The (100) facet of SrS3 (strontium sulfide) (space group P-421m, no. 113) (d_slab = 16.6 Å) was studied in r2SCAN+D4, where its ionization potential equals 5.41 eV.
Within rVV10, a sheet of HfSnPtSe6 (space group R3) (3 layers) is found to have an ionization potential of 5.79 eV.
The (010) facet of ordered In0.6Al0.4P (space group Cm, no. 8) (d_slab = 8.1 Å) was studied in DFT-HSE06, where its ionization potential equals 5.93 eV.
Within TASK, the (101) facet of PoGa2Se4 (space group I4/m, no. 87) (d_slab = 9.7 Å) is found to have an ionization potential of 5.83 eV.
Within HISS, the (010) surface of RhNbO4 (space group P2/c) (17.1 Å film) is found to have an ionization potential of 8.48 eV.
Within DFT-PBEsol, the (010) facet of M'-type YbTaO4 (d_slab = 5.3 Å) (remark: 4f levels left out) is found to have an ionization potential of 7.85 eV.
The (11-20) facet of AlB3As4 (space group R3m, no. 160) (d_slab = 7.0 Å) was studied in DFT-r2SCAN, where its ionization potential equals 5.34 eV.
Within r2SCAN+rVV10, the (001) facet of BaAu2SiSe4 (space group I222, no. 23) (d_slab = 4.1 Å) is found to have an ionization potential of 5.59 eV.
A sheet of InGa3TeSe3 (space group Cm) (1 layer) was studied in SCAN+rVV10 (remark: doubtful), where its ionization potential equals 5.51 eV.
The (001) facet of Rb2ZrCl2I4 (space group C2/m, no. 12) (d_slab = 6.4 Å) was studied in MS0, where its ionization potential equals 6.14 eV.
The (110) surface of Ba2HoTaO6 (space group Fm-3m) (11.9 Å film) was studied in DFT-HSE06, where its ionization potential equals 6.06 eV.
A 2D sheet of ordered HfS0.5Se1.5 (space group P2/m, no. 10) (1 ML) was studied in HISS+SOC, where its ionization potential equals 6.40 eV.
Within r2SCAN+D4, the (010) facet of Cd3SSeTe (space group Cc, no. 9) (d_slab = 11.3 Å) is found to have an ionization potential of 5.81 eV.
The (100) facet of ordered Cd0.2Zn0.8S (space group Imm2, no. 44) (d_slab = 7.7 Å) was studied in SOGGA, where its ionization potential equals 5.97 eV.
Within revTPSS, the (100) facet of Sc2Se3 (scandium selenide) (space group P21/m, no. 11) (d_slab = 13.0 Å) is found to have an ionization potential of 6.58 eV.
Within LDA+SOC, the (111) facet of UN2 (uranium nitride) (space group Fm-3m, no. 225) (d_slab = 15.1 Å) is found to have an ionization potential of 5.64 eV.